WC run on orthorhombic ZrAl (space group Cmcm, #63), on the lattice of ZrSi (remark: doubtful) finished: mean magnitude of the group velocity on the Fermi surface = 3.692 10⁵ m/s
DFT-LDA run on trigonal Cd₂Zn₂S₃Te (space group P3m1, #156) finished: calculated VBM–CBM gap = 0.00 eV
rev-vdW-DF2 run on rhombohedral NaReCl₆ (space group R3̄, #148) finished: magnetic moment = 0.25 μB per atom
r²SCAN run on Nb2Zr2C3 (space group R3m) finished: N(E) within ~0.2 eV of E_F = 0.417 states/eV per atom
GGA-PBEsol run on tetragonal Hf₄RhCd (space group P4/mmm, #123), on the lattice of Hf4RhIn finished: electrical resistivity at 300 K = 35.9 micro-ohm cm
GGA-PBEsol run on monoclinic Ga₃AlAsSb₂P (space group Pm, #6) finished: lowest zone-center optical phonon frequency (negative if imaginary) = 50.00 cm-1
r²SCAN run on trigonal Rh₂In₂Sn (space group P3̄m1, #164), -3% biaxial strain in the (0001) plane finished: mean atomic volume = 18.6 Å3/atom
MS2 run on V2MoFe (space group F-43m) finished: N(E) within ~0.2 eV of E_F = 0.592 states/eV per atom, mean magnitude of the group velocity on the Fermi surface = 2.471 10⁵ m/s, maximum atom-resolved spin moment = 0.546 Bohr magnetons